Computed values

crystal & space group & theory & result \\
\hline
Np1 S4 Sr2 & No. 55 & r2SCAN+rVV10 & Js 0.19 T \\
Al3 Mg1 Sc5 & No. 193 & r2SCAN meta-GGA & Js 0.076 T; spin polarization P at the Fermi energy 49 % \\
Ac1 Co1 O6 Ru1 & No. 149 & r2SCAN+U & Js 0.20 T; spin polarization P at the Fermi energy 100 % \\
Ni7Rh2Cu2 & P-1 & r2SCAN meta-GGA & Js 0.64 T; spin polarization P at the Fermi energy -67 % \\
Sr2YUO6 & P21/c & r2SCAN+U & Js 0.076 T \\
Cl8 Ga2 Mn1 & No. 7 & r2SCAN+U+rVV10 & Js 0.21 T \\
Bi2 Ce1 K3 Se6 & No. 12 & r2SCAN+rVV10 & Js 0.032 T \\
Br8 Li2 Np1 Pb1 & No. 2 & r2SCAN+U & Js 0.088 T \\
K3Np2PuTe6 & C2/m & r2SCAN+rVV10 & Js 0.34 T \\
Li4 Np1 O6 Zn1 & No. 5 & r2SCAN meta-GGA & Js 0.099 T \\
Ni4 Pt1 Rh1 & No. 123 & r2SCAN meta-GGA & Js 0.72 T; spin polarization P at the Fermi energy -70 % \\
YScSb & P4/nmm & r2SCAN meta-GGA & Js 0.052 T; spin polarization P at the Fermi energy 24 % \\